Simulation summary

At the r2SCAN+rVV10 level, rock-salt lead telluride in #225 shows a longitudinal acoustic velocity (v$_{L}$) of 3.16 km/s, a transverse sound velocity of 1.84 km/s and a Debye temperature T$_{D}$ of 178 K. In the lab, it shows a longitudinal speed of sound of 2900 m/s (NaCl type), a transverse speed of sound of 1610 m/s (rock-salt, ultrasonic) and a Debye temperature of 130 K (calorimetric).

According to RPBE, hexagonal GeMn$_{3}$ in #194 has an a-axis length of 5.205 Å and a c-axis length of 4.285 Å. Experimentally, GeMn3 (P63/mmc) has a = 5.347 Å (D0_19, composition Mn3.4Ge).